DFT results

monoclinic MoS3SeTa [Cm] | HISS | density of states within about 0.2 eV of the Fermi energy: 0.308 states/eV per atom